Computed values

fluorine incorporated in place of oxygen in the amorphous InGaZnO₄ network, O site with d(O–Ga) = 1.91 Å and d(O–In) = 2.14, 2.26, 2.33 Å in the defect-free cell by DD-PBE0 (remark: a learned potential made the glass; not checked against measurements; one site in one model) => Fermi level, counted upwards from the conduction band minimum, at which the ion takes two electrons and parts into a neutral O vacancy and a distant ion (charge +1) 0.65 eV